With r2SCAN+D3(BJ), we obtain for orthorhombic scandium digermanide in Cmcm (biaxially strained by -1% in the (001) plane) a mean atomic volume of 17.7 A^3/atom.
With DFT (PBEsol), we obtain for Hf3ZrO8 in P-4m2 (-1.5% biaxial strain in the (100) plane) a mean atomic volume of 10.8 A^3/atom.
Calculations on AgGa4AlSe8 in P-42m with CAM-B3LYP yield a mean atomic volume of 25.8 A^3/atom.
With PET-OMat-S (machine-learned potential), we obtain for FeIr7 in Fm-3m (remark: not the ground state) a mean atomic volume of 14.2 A^3/atom.